First-principles data

* bare Cu(111), F atom (bonded to 3 Cu of the surface) of reacted ClF (split into F (on Cu) and Cl (on Cu)), coverage 1.14 per nm²: r2SCAN+rVV10 (remark: other products may be lower) shortest bond length F-Cu (to the surface) 2.04 Å, longest bond length F-Cu (to the surface) 2.09 Å, height above the adsorbate-free surface's top heavy atom 1.4 Å